{"compound": "HfZr2Se3Te3", "system": "Sb substituting for Te (site 3 of 3) in a sheet, 1 in 9", "method": "r²SCAN", "substitution energy [eV]": 1.59}
{"compound": "strontium platinum gold silicide (Sr2Pt3AuSi4)", "space_group": "No. 115", "system": "substitutional lithium on the gold site, substituted fraction x = 1/4", "method": "HSE", "substitution energy [eV]": -0.03}
{"compound": "MnCu3Al4 intermetallic", "space_group": "No. 123", "system": "(110) facet, slab thickness = 10.3 Å", "method": "r²SCAN", "spin polarisation near the Fermi level [%]": -14.53, "largest spin moment on one atom [μB]": 3.827}
{"compound": "Zn2Si2AsP3", "space_group": "C2", "method": "GGA-PBEsol", "elastic Debye temperature [K]": 456.8}
{"compound": "Ti4Cu3PtAl8", "space_group": "I4/mmm", "method": "GGA-PBEsol", "remark": "doubtful: the average over energy may be far from the value at the Fermi level itself, and can even change the other way", "density of states within about 0.4 eV of the Fermi level [states/eV per atom]": 0.482}
{"compound": "Ta4Mo2Zn3Ga", "space_group": "Amm2", "method": "r²SCAN", "remark": "doubtful: the cell and its end members may not have kept one structure", "energy of mixing from Ta2MoGa2 and Ta2MoZn2 in the P4/mbm structure [meV/atom]": -25.63}
{"compound": "AcCuF6", "space_group": "R-3m", "method": "SevenNet-0 (machine-learned potential)", "volume [Å³ per atom]": 12.9}
{"compound": "HfIrCu4 intermetallic", "space_group": "No. 216", "system": "substitutional palladium on the iridium site, substituted fraction x = 1/4", "method": "GGA-PBEsol", "density of states within about 0.4 eV of the Fermi level [states/eV per atom]": 0.563}
{"compound": "Ti2RhN", "space_group": "R-3m", "system": "P substituting for N, 1 in 7", "method": "r²SCAN", "substitution energy [eV]": 3.49}
{"compound": "Si2PN", "space_group": "P2/m", "method": "MS-B86bl", "onset of strong absorption (10 per μm) [eV]": 2.026, "reflectance at 589 nm [%]": 31.24, "refractive index at 589 nm": 3.442, "extinction coefficient at 589 nm": 0.540, "refractive index at 193 nm": 2.305, "extinction coefficient at 193 nm": 1.940}
{"compound": "strontium iridium rhodium oxide (SrIrRhO6)", "space_group": "No. 149", "method": "r²SCAN", "lattice constant a [Å]": 5.237, "lattice constant c [Å]": 5.234}
{"compound": "N2 O1 Ta1 Y1", "space_group": "No. 26", "system": "(010) facet, slab thickness = 12.2 Å", "method": "HISS+SOC", "ionization potential [eV]": 6.14}
{"compound": "RuRhCo intermetallic", "space_group": "No. 156", "system": "neutral antisite ruthenium on the cobalt sublattice, supercell of 27 atoms", "method": "GGA-PBEsol", "remark": "doubtful", "net spin moment of the cell [μB]": 10.5}
{"compound": "CoNi4Si10", "space_group": "C2/m", "system": "neutral Co-on-Si antisite (site 1 of 5), 45-atom cell", "method": "r²SCAN", "density of states within about 0.4 eV of the Fermi level [states/eV per atom]": 0.254}
{"compound": "niobium tungsten rhenium selenide (Nb2WReSe8)", "space_group": "No. 25", "system": "substitutional indium on the rhenium site, substituted fraction x = 1/4", "method": "r²SCAN", "remark": "doubtful", "net spin moment of the cell [μB]": 6.966}
{"compound": "lutetium scandium niobium silicide (Lu3ScNb4Si4)", "space_group": "No. 107", "method": "HSE03", "calculated band gap [eV]": 0.00}
{"compound": "Pt4Cu2Al9 intermetallic", "space_group": "No. 156", "system": "substitutional mercury on the aluminum site (site 6 of 9), substituted fraction x = 1/27", "method": "r²SCAN", "substitution energy [eV]": 1.18}
{"compound": "SnPb5SeTe3S2", "space_group": "Pm", "method": "PET-OMat-S (machine-learned potential)", "bulk modulus [GPa]": 27}
{"compound": "FeCr2Se4", "space_group": "C2/m", "system": "(010) surface, 9.0 Å film", "method": "HSE", "largest spin moment on one atom [μB]": 3.549}
{"compound": "GeSi2C2Sn", "space_group": "P1", "system": "neutral C vacancy (site 1 of 3), 24-atom cell", "method": "r²SCAN", "largest shift of a host atom [Å]": 0.370}
{"compound": "calcium copper oxide (Ca2Cu3O5)", "space_group": "No. 65", "system": "(100) facet, slab thickness = 7.7 Å", "method": "GGA-PBEsol", "work function [eV]": 4.62}
{"compound": "TaIr intermetallic", "space_group": "No. 51", "system": "substitutional platinum on the tantalum site (site 2 of 2), substituted fraction x = 1/12", "method": "r2SCAN+SOC", "remark": "doubtful: it includes the strain energy of another functional's geometry", "substitution energy [eV]": -0.01}
{"compound": "BaZnIn6", "space_group": "P4/mmm", "system": "neutral In vacancy (next to 3 In and 2 Zn), 32-atom cell", "method": "r2SCAN+D3(BJ)-ATM", "density of states within about 0.4 eV of the Fermi level [states/eV per atom]": 0.301}
{"compound": "CoPtZn2 intermetallic", "space_group": "No. 225", "system": "(110) facet, slab thickness = 6.2 Å", "method": "GGA-PBEsol", "work function [eV]": 4.87}
{"compound": "Ag2Al", "space_group": "P21/m", "system": "(010) surface, 8.9 Å film", "method": "HISS", "work function [eV]": 4.13}
{"compound": "hafnium nickel silicide (HfNi6Si6)", "space_group": "No. 191", "system": "(10-11) facet, slab thickness = 11.1 Å", "method": "SOGGA", "remark": "doubtful: it includes the strain energy of another functional's geometry", "surface energy [J/m²]": 2.12}
{"compound": "V", "space_group": "Im-3m", "system": "(11-20) surface, 10.7 Å film", "method": "HSE", "density of states within about 0.2 eV of the Fermi level [states/eV per atom]": 1.069}
{"compound": "Ti5InBi2", "space_group": "C2/c", "method": "r²SCAN", "lattice constant a [Å]": 12.01, "lattice constant b [Å]": 10.71, "lattice constant c [Å]": 5.432}
{"compound": "BaCuBi intermetallic", "space_group": "No. 187", "system": "(11-20) facet, slab thickness = 9.3 Å", "method": "HISS", "electron affinity [eV]": 2.63}
{"compound": "yttrium tin nitride (Y2SnN)", "space_group": "No. 194", "system": "substitutional oxygen on the nitrogen site, substituted fraction x = 1/8", "method": "r²SCAN", "density of states within about 0.4 eV of the Fermi level [states/eV per atom]": 0.343}
{"compound": "hafnium molybdenum nitride (HfMoN2)", "space_group": "No. 187", "system": "(11-20) facet, slab thickness = 7.3 Å", "method": "r²SCAN", "surface energy [J/m²]": 2.37}
{"compound": "Cu8 Ge2 La4 P5 Sb1", "space_group": "No. 42", "method": "MACE-MPA-0 (machine-learned potential)", "shear modulus (Hill average) [GPa]": 40.05, "Young's modulus (Hill average) [GPa]": 104.6, "highest zone-centre vibration of the computed cell [cm⁻¹]": 298.3, "energy of mixing from La2Cu4GeSb3 and La2Cu4GeP3 in the P-4m2 structure [meV/atom]": -0.523, "Poisson's ratio (Hill average)": 0.306, "longitudinal speed of sound in a polycrystal [km/s]": 4.553}